First-principles data

When copper diffusion by exchange with a vacancy in hexagonal zirconium diboride (ZrB2) (P6/mmm, no. 191) (on Zr's site, paired with a vacancy of Zr) is calculated with r²SCAN, the Bader charge of Cu (at the transition state) is 0.15 e, the magnetic moment of Cu (at the transition state) is 0.0 μB, the relaxation volume (at the transition state) is -0.8 Å³, the shortest Cu-B distance (at the transition state) is 2.17 Å and the shortest Cu-Zr distance (at the transition state) is 2.67 Å.

We ran r2SCAN on r2SCAN+rVV10 geometries on a surface Cu atom (bonded to 9 Cu, and to N of the adsorbate; 0.1 Å above the adsorbate-free surface's top heavy atom) beside intact adsorbed aniline on pristine Cu(111) (coverage 1.14 per nm²) and found that its Bader charge of Cu (ground state) is 0.12 e and its Bader charge of Cu (with the core hole, counting its charge) is 0.62 e.

When single Cu atom on freestanding monolayer 1H-WSe2 with an O_Se substitutional defect in the upper face (where it lands from above) is calculated with r2SCAN+rVV10, the Bader charge of Cu is 0.31 e, the Hirshfeld moment of Cu is 0.43 μB, the net spin moment is 1 μB, the shortest Cu-O distance is 2.07 Å, the shortest Cu-Se distance is 2.44 Å and the shortest Cu-W distance is 2.77 Å.

When an additional copper atom in the amorphous Na2Si2O5 matrix (charge 0, mean over cells) is calculated with r²SCAN (remark: a learned potential made the glass; charge or spin leaves the guest in some cells), the Bader charge of Cu (at the start of migration) is 0.25 e, the net spin moment (at the start of migration) is 1 μB, the distance from Cu to its nearest atom (at the start of migration) is 1.90 Å and the strain energy of the glass (at the start of migration) is 0.85 eV.

We ran r²SCAN on copper diffusion by exchange with a vacancy in trigonal tantalum hemicarbide (Ta2C) (P-3m1, no. 164) (on Ta's site, paired with a vacancy of Ta) and found that its Bader charge of Cu (at the transition state) is -0.15 e, its magnetic moment of Cu (at the transition state) is 0.0 μB, its relaxation volume (at the transition state) is -6.5 Å³ and its shortest Cu-C distance (at the transition state) is 2.22 Å.

We ran r²SCAN on one extra Cu atom in a BPSG network with three B and two P to every 14 Si (charge +1, mean over cells) (remark: the glass is a bond-switching model) and found that its Bader charge of Cu (at the start of migration) is 0.74 e, its net spin moment (at the start of migration) is 0 μB, its distance from Cu to its nearest atom (at the start of migration) is 1.85 Å and its strain energy of the glass (at the start of migration) is 0.55 eV.